First-principles data

[PBEsol] tetragonal Fe2Co4AlIn intermetallic (P4/nmm): volume per atom = 12 A^3/atom
[r2SCAN] cubic CrZn intermetallic (Pm-3m): D(E) averaged from about 0.4 eV below to about 0.4 eV above EF = 0.560 states/eV per atom, largest local magnetic moment (spin contribution) = 3.739 μ_B
[r²SCAN+SOC] trigonal titanium carbide (Ti6C) (P-31m): volume per atom = 16 A^3/atom
[HSE06] Co3Al4 (I4/mmm), +1.5% biaxial strain in the (001) plane, other dimensions held: magnetization M = 0.5 μB/atom
[LDA] tetragonal Ti4CoHg3 intermetallic (P4/mmm), with the lattice vectors of Ti4CoZn3: calculated Eg = 0.0 eV
[r²SCAN+D3(BJ)] C26H16Te2 (P21/c): calculated Eg = 2.1 eV
[LDA] triclinic C6H14Cl2N2O2Zn (P-1): calculated min. direct gap = 4.114 eV
[B1WC] orthorhombic sulphur dioxide (SO2) (Aea2), +0.8% uniaxial deformation along [100]: calculated min. direct gap = 5.008 eV, median optical transition energy = 11.22 eV
[rev-vdW-DF2] rhombohedral ScGeSbSe4 (R3m): volume per atom = 25 A^3/atom
[MACE-MPA-0 (machine-learned potential)] trigonal Ni2Mn intermetallic (P-3m1) (remark: not the ground state): frequency of the lowest Γ-point optical mode (negative values denote imaginary frequencies) = 90.82 cm⁻¹
[PET-OMat-S (machine-learned potential)] orthorhombic Co6AgAl2 intermetallic (Fmmm) (remark: without LO-TO splitting): top zone-centre optical mode = 332 cm⁻¹
[r2SCAN] tetragonal Sr4Ir4Ga2SiGe (I4mm), [100] axis strained by +2.4%, remaining dimensions unchanged: D(E) averaged from about 0.4 eV below to about 0.4 eV above EF = 0.455 states/eV per atom, strain energy per atom = 6.706 meV per atom, σ_uniaxial (tensile > 0) = 3.795 GPa
[PET-OMat-S (machine-learned potential)] tetragonal strontium rhodium silicide (SrRh2Si2) (I4/mmm): volume per atom = 18 A^3/atom
[HSE06] monoclinic Li2Sc2SiS6 (Cc): average of the 4 shortest interatomic distances from the Sc site = 2.514 angstrom
[PBEsol] rhombohedral TaNb3Mo3Al intermetallic (R3), biaxial ε∥ = -0.75%, (11-20) plane: volume per atom = 16 A^3/atom
[HSE06] monoclinic K2SnSeTe (P21/m), +2.25% uniaxial deformation along [010]: longest Se bond length in the first coordination shell = 2.578 angstrom, mean strain normal to the load axis = -0.469 %